Computed values

compound & space group & system & functional & remark & result & experiment \\
\hline
TaNbP₂ & Imm2 & uniaxially strained by +4.5% along [010], zero transverse strain & HSE & - & calculated band-gap energy 0.0 eV & - \\
Pb₂SnTiO₆ & P4mm & at a pressure of 6 GPa & GGA-PBEsol & - & average volume per atom 13 Å3/atom & - \\
InGa₅P₆ & R3 & - & GGA-PBEsol & - & m_e* 0.16 m₀ & - \\
Au₃CuSn₄ & P2/m & ε_biax = -2.4% in the (010) plane & GGA-PBE & - & calculated band-gap energy 0.0 eV & - \\
sinoite (Si₂N₂O) & - & uniaxial strain ∥ [100]: -2.4% & LDA & - & lowest ω_opt(Γ) (< 0 if imaginary) 175.4 cm^-1; orientationally averaged electronic relative permittivity ε_r,∞ 3.376; long-wavelength index of refraction (isotropic average) 1.837 & unstrained Si2N2O (sinoite, Cmc21): refractive index = 1.74 (at 589 nm, least principal value) \\
GeSi₅N₈ & I4̄ & under biaxial strain of +4.5% in the (100) plane, other dimensions fixed & r2SCAN+D3(BJ)-ATM & doubtful & hole eff. mass (directional harmonic avg.) 1.429 m₀ & - \\
SnO₂ & P3₂21 & - & GGA-PBE & - & calculated band-gap energy 1.9 eV & SnO2 (P42/mnm): band gap = 3.47 eV (298 K) \\
DyNi₆Sn₆ & P6/mmm & - & GGA-PBE & - & unit cell dimension a 5.440 Å; lattice parameter c 8.630 Å & - \\
InGa₂PAs₂ & P3m1 & - & LDA & - & E_form -0.3 eV per atom & - \\
HfTiN & Cmmm & ε_biax = -2% in the (010) plane & GGA-PBE & - & unit cell dimension a 6.896 Å; lattice parameter b 7.629 Å; lattice parameter c 3.089 Å; crystallographic density D_x 9.825 g/cm3; ⟨d_NN⟩ 2.118 Å; minimum first-shell distance around N 2.067 Å & - \\
chalcopyrite MgSiAs₂ & - & - & SevenNet-0 (machine-learned potential) & - & average volume per atom 24 Å3/atom & - \\
InAu3O2 & Pmma & - & TPSS & - & electronic DOS in a window of about ±0.4 eV centered on the Fermi energy 0.188 states/eV per atom & - \\
InAlN₂ & Pmn2₁ & ε_biax = +3% in the (001) plane & GGA-PBE & - & unit cell dimension a 3.422 Å; lattice parameter b 6.076 Å; lattice parameter c 5.219 Å; crystallographic density D_x 5.197 g/cm3; ⟨d_NN⟩ 1.988 Å; minimum first-shell distance around In 2.179 Å & - \\
TiAl₂ & Fm3̄m & - & GGA-PBE & - & calculated band-gap energy 0.0 eV & - \\
TlNiO₃ & R3c & - & WC & doubtful: it includes the strain energy of another functional's geometry & E_form -0.7 eV per atom & - \\
MgCd₂HgS₄ & Cm & - & SevenNet-l3i5+D3(BJ) (machine-learned potential) & - & average volume per atom 25 Å3/atom & - \\